First-principles data

* first transition state in the aqueous cleavage of the Ge-Ge bond of Ge(OGeH3)(GeH3)2-GeH3 (a cluster model of germanium under its native oxide) by HF, 3 further explicit waters, etchant at 1 mol/L, direct path with no adduct; at this point: Ge-F forms, Ge-Ge breaks and H transfer: ωB97M-V/SMD//B3LYP-D4 WBI of the Ge–Ge bond to the leaving group 0.20, net atomic charge of the germanium centre from intrinsic atomic orbitals 0.86 e, q_IAO(leaving Ge) -0.36 e, forming-bond Ge–F Wiberg index 0.51